* uncovered W(110) compared with OH/NH-terminated β-Si3N4(0001) (6.0 and 6.0 per nm² respectively), initial uptake of tetrakis(dimethylamido)hafnium after the inhibitor (dimethylamino)trimethylsilane (100 Pa; a full layer wherever it stays), at 10 Pa precursor: transition-state theory on optB88-vdW//r2SCAN+rVV10 (no better than guessing on published processes) (remark: r2SCAN+rVV10 missed its lab check on sticking probabilities; first steps on ideal surfaces, not a film's selectivity; the slab has a lower form; this approach missed its lab check on selectivity; uptake on W(110) may be too high; uptake on hydroxylated Si3N4 is rough) log10(rate on W(110) / rate on hydroxylated Si3N4) at 150 °C 2.0, log10(rate on W(110) / rate on hydroxylated Si3N4) at 250 °C 0.8, log10(rate on W(110) / rate on hydroxylated Si3N4) at 350 °C 0.1